formula; symmetry; system; functional; remark; result
(111) L12 Al3Lu surface; #221; terminated by Al3Lu over Al3Lu; r²SCAN; -; mean tensile surface stress (τ11 + τ22)/2 0.8 N/m
(101) xenotime-type europium arsenate surface; -; terminated by Eu over 2 O; r²SCAN; -; surface energy 0.99 J/m^2
CaO10S6Sb10; #15; oxygen-site vacancy, site 8f at 0.02 0.17 0.48; HSE06; "further charges may be stable; The perfect crystal gains by a distortion that a defect or a carrier set off in another calculation, so it is probably unstable at 0 K, and these numbers are for the undistorted form"; "trap level Et − Ev (2+/0) 1.20 eV; trap depth Ec − Et (2+/0) 1.30 eV"
(10-11) Co6Ge6Hf surface; #191; terminated by 2 Ge over 3 Co; r²SCAN; -; work function Φ 4.89 eV